DFT results

At the transition-state theory on rev-vdW-DF2//r2SCAN+rVV10 level, the reaction SiH2Cl2(g) → SiHCl2* + H* (dissociative adsorption) at the two atoms of the upper terrace's last dimer (bare Si and bare Si) on Si(001)-(2×1):H surface with SB steps of the rebonded type, bare only at the reaction site (surface supercell of 4.73 nm²) (remark: r2SCAN+rVV10 missed its lab check on barriers) shows a common logarithm of the barrier-crossing frequency per free site, in s⁻¹, from the gas at 1 Torr and 400 °C of 1.5, a common logarithm of the barrier-crossing frequency per free site, in s⁻¹, from the gas at 1 Torr and 600 °C of 1.5, a common logarithm of the barrier-crossing frequency per free site, in s⁻¹, from the gas at 1 Torr and 800 °C of 1.5, a common logarithm of the barrier-crossing frequency per free site, in s⁻¹, from the gas at 1 Torr and 1000 °C of 1.5, a common logarithm of the rate constant in s⁻¹ for the adsorbed reactant to cross the barrier at 400 °C of 9.9 and a common logarithm of the rate constant in s⁻¹ for the adsorbed reactant to cross the barrier at 600 °C of 10.2.
According to transition-state theory on HSE06-D3(BJ)//r2SCAN+rVV10 with a CCSD(T) cluster correction, the etch step (*O)SiF3 + CH3F(g) → *OCH3 + SiF4(g) (CH3F breaking the last Si-O back bond; once the site has reacted with 2 HF) on SiO2 (amorphous, OH surface density 4.1/nm²) (scission of the 1.60 Å bond at the Si with starting bonds Si-F 1.56, 1.57, 1.57 Å and Si-O 1.60 Å, in-plane cell area 1.45 nm²) (remark: r2SCAN+rVV10 missed its lab check on barriers; one patch of a glass that a learned potential made; one site of one small amorphous model; the surface is metastable, as it has a lower form) has a log10 of the elementary-step rate per free surface site in s⁻¹ from the gas at p = 1 Torr and T = 25 °C of -34.4, a log10 of the elementary-step rate per free surface site in s⁻¹ from the gas at p = 1 Torr and T = 250 °C of -18.9, a log10 of the elementary-step rate per free surface site in s⁻¹ from the gas at p = 1 Torr and T = 600 °C of -10.5, a log10 of the rate constant in s⁻¹ for passage from the adsorbed state through the TS at 25 °C of -29.5, a log10 of the rate constant in s⁻¹ for passage from the adsorbed state through the TS at 250 °C of -12.0 and a log10 of the rate constant in s⁻¹ for passage from the adsorbed state through the TS at 600 °C of -2.7.
At the transition-state theory on HSE06-D3(BJ)//r2SCAN+rVV10 level, the reaction SiH2Cl2(g) → SiH2Cl* + Cl* (dissociative adsorption) at the two atoms of one dimer (bare Si and bare Si) on (001)-(2×1) surface of Si0.5Ge0.5 strained to silicon (−2.0%), hydrogen-terminated away from the reaction site (surface supercell of 2.36 nm²) (remark: r2SCAN+rVV10 missed its lab check on barriers; one random arrangement of the alloy) shows a common logarithm of the barrier-crossing frequency per free site, in s⁻¹, from the gas at 1 Torr and 400 °C of 4.3, a common logarithm of the barrier-crossing frequency per free site, in s⁻¹, from the gas at 1 Torr and 600 °C of 3.6, a common logarithm of the barrier-crossing frequency per free site, in s⁻¹, from the gas at 1 Torr and 800 °C of 3.3 and a common logarithm of the barrier-crossing frequency per free site, in s⁻¹, from the gas at 1 Torr and 1000 °C of 3.1.
According to transition-state theory on HSE06-D3(BJ)//r2SCAN+rVV10, the etch step (*Ge)2GeCl2 + Cl2(g) → (*Ge)GeCl3 + *GeCl (Cl2 breaking the Ge-Ge back bond; once the site has reacted with 1 Cl2) on Ge(100)(2×1)-Cl, one Cl atop each dimer atom (cell area 1.28 nm²) (remark: r2SCAN+rVV10 missed its lab check on barriers; a lower path may exist; includes the strain of a crowded layer) has a log10 of the gas-surface reaction rate per open site in s⁻¹ at 1 Torr and 25 °C, gas phase as the initial state of -4.3, a log10 of the gas-surface reaction rate per open site in s⁻¹ at 1 Torr and 250 °C, gas phase as the initial state of -1.5, a log10 of the gas-surface reaction rate per open site in s⁻¹ at 1 Torr and 600 °C, gas phase as the initial state of 0.2, a lg(k/s⁻¹) at 25 °C, reactant already adsorbed of 1.8 and a lg(k/s⁻¹) at 250 °C, reactant already adsorbed of 5.9.
At the transition-state theory on RPBE//r2SCAN+rVV10 level, the ligand transfer Cl* + HI → I* + HCl, which hands I to a top Ni atom (originally bonded to 5 Cl) on (10-14) NiCl2 surface (cell area 1.44 nm²) (remark: r2SCAN+rVV10 missed its lab check on barriers; the saddle may be that of another motion) shows a log10 of the gas-surface reaction rate per open site in s⁻¹ at 1 Torr and 150 °C, gas phase as the initial state of -5.0, a log10 of the gas-surface reaction rate per open site in s⁻¹ at 1 Torr and 250 °C, gas phase as the initial state of -3.6 and a log10 of the gas-surface reaction rate per open site in s⁻¹ at 1 Torr and 350 °C, gas phase as the initial state of -2.7.
At the transition-state theory on rev-vdW-DF2//r2SCAN+rVV10 level, the reaction Si2H6(g) → SiH3* + SiH3* (dissociative adsorption) at the two atoms of one dimer (bare Si and bare Si) on H-covered silicon (001) surface with 2×1 periodicity, apart from the reaction site, containing one Sb atom in the nearest like top-layer site not bonded to the reaction site (H-free Sb, 2.36 nm² cell) (remark: r2SCAN+rVV10 missed its lab check on barriers) shows a common logarithm of the barrier-crossing frequency per free site, in s⁻¹, from the gas at 1 Torr and 400 °C of 1.4, a common logarithm of the barrier-crossing frequency per free site, in s⁻¹, from the gas at 1 Torr and 600 °C of 1.6, a common logarithm of the barrier-crossing frequency per free site, in s⁻¹, from the gas at 1 Torr and 800 °C of 1.8, a common logarithm of the barrier-crossing frequency per free site, in s⁻¹, from the gas at 1 Torr and 1000 °C of 1.9, a common logarithm of the rate constant in s⁻¹ for the adsorbed reactant to cross the barrier at 400 °C of 9.3 and a common logarithm of the rate constant in s⁻¹ for the adsorbed reactant to cross the barrier at 600 °C of 10.1.
At the transition-state theory on r2SCAN+rVV10 level, the etch step (*C)3SiH + CF3(g) → (*C)3Si• + CHF3(g) (CF3• taking H) on 4H-SiC(0001):H (1 H per top Si) (in-plane cell area of 0.98 nm²) (remark: this method missed its lab check on barriers; on the hexagonally stacked one of this polytype's two terraces; semilocal DFT tends to lower or remove radicals' barriers) shows a log10 of the elementary-step rate per free surface site in s⁻¹ from the gas at p = 1 Torr and T = 25 °C of 3.5, a log10 of the elementary-step rate per free surface site in s⁻¹ from the gas at p = 1 Torr and T = 250 °C of 3.1, a log10 of the elementary-step rate per free surface site in s⁻¹ from the gas at p = 1 Torr and T = 600 °C of 3.1, a log10 of the rate constant in s⁻¹ for passage from the adsorbed state through the TS at 25 °C of 11.4 and a log10 of the rate constant in s⁻¹ for passage from the adsorbed state through the TS at 250 °C of 11.8.